Computed values

1. SnS (P2₁3, No. 198): r2SCAN+rVV10 formation energy -0.47 eV/atom [expt.: SnS (Pnma): formation enthalpy -100 kJ/mol (298 K)]
2. HgAl₃BiSb₂Te (Pmm2, No. 25): r2SCANh formation energy -0.21 eV/atom
3. Li₂Sr₄Ca₇Si₄S₁₄ (P3̄m1, No. 164): r2SCAN+rVV10 formation energy -1.95 eV/atom
4. Hg₂SeS (P3m1, No. 156): DFT (r2SCAN) formation energy -0.22 eV/atom
5. Ni₂Be₂Si (P4̄c2, No. 116): DFT (r2SCAN) formation energy -0.14 eV/atom
6. AlSi₈As (R3m, No. 160): r2SCAN+rVV10 formation energy -0.09 eV/atom
7. GeSe₂ (I4₁/acd, No. 142): HSE06+D3 formation energy -0.18 eV/atom [expt.: GeSe2 (phase not stated): formation enthalpy -0.311 eV/atom (298 K)]
8. GaSi2 (R-3m): DFT (r2SCAN) formation energy 0.10 eV/atom